Simulation summary

Compound & System & Theory & Remark & ¹¹⁵In quadrupolar coupling constant C_Q [MHz] & Quadrupolar asymmetry parameter η$_Q$ \\
\hline
InGaZnO$_4$ (amorphous, quench rate = 270 K/ps) & In atom (neighbours O at 2.07, 2.08, 2.09, 2.16 and 2.57 Å; nearest metal Zn at 3.03 Å; 3.21 Å from the defect) at interstitial H (charge +1; as a hydroxyl; nearest metals Ga at 2.3 Å, Ga at 2.5 Å, In at 3.2 Å, Ga at 3.4 Å and In at 3.5 Å) & r2SCAN & such values missed their lab check, which had only other elements; a learned potential made the glass; includes a lasting rearrangement of the glass & 318 & 0.61 \\